Computed values

Crystal; Symmetry; System; Method; Remark; Result
low quartz (SiO2); -; Zn_{Si}, net spin 2 μB at charge +2 and 1 μB at charge +1; r²SCAN; "it has rearranged away from the named sites; the same atoms are lower as another defect; the spin is unsure; one charge would lose its carrier to a band"; "mass-weighted displacement ΔQ between the charge states (+2/+1) 3.26 amu^½ Å; largest displacement of an atom between the charge states (+2/+1) 0.28 Å"
CuAu-type GaInAs2; -; Ga_{As}, net spin 0 μB at charge 0 and 1 μB at charge -1; HSE; -; "mass-weighted displacement ΔQ between the charge states (0/-1) 4.66 amu^½ Å; largest displacement of an atom between the charge states (0/-1) 0.18 Å"
sapphire (Al2O3); -; Rh_{i}, net spin 0 μB at charge +3 and 1 μB at charge +2, in a metastable form at charge +2; r²SCAN; -; "mass-weighted displacement ΔQ between the charge states (+3/+2) 1.48 amu^½ Å; largest displacement of an atom between the charge states (+3/+2) 0.19 Å"
ZnGaInO4; #10; W_{In}, with its cations ordered, on the In site with 6 O neighbours at a mean 2.19 Å, net spin 1 μB at charge +2 and 2 μB at charge +1; DD-r2SCAN; -; "mass-weighted displacement ΔQ between the charge states (+2/+1) 1.87 amu^½ Å; largest displacement of an atom between the charge states (+2/+1) 0.13 Å"